According to AM05, cubic Cs3SeO4H (No. 215) has an average volume per atom of 25.9 Å³ per atom.

At the GGA-PBEsol level, trigonal Ga2AlBAs4 (No. 156) shows an average volume per atom of 20.4 Å³ per atom.

At the GGA-PBEsol level, trigonal Na2ThAs2 (No. 164) shows an average volume per atom of 25.9 Å³ per atom.

At the HSE level, Y4SeS3Te2 (C2) shows an average volume per atom of 30.7 Å³ per atom.

At the rVV10 level, monoclinic TiZrSnS6 (No. 8) shows an average volume per atom of 22.5 Å³ per atom.

At the DFT-LDA level, tetragonal TiPt6Pd (No. 123) (P = 15 GPa) shows an average volume per atom of 13.9 Å³ per atom.

At the HISS level, monoclinic InGa3NAs3 (No. 8) shows an average volume per atom of 20.4 Å³ per atom.

At the rVV10 level, trigonal Sn3TeS2Se3 (No. 156) shows an average volume per atom of 26.8 Å³ per atom.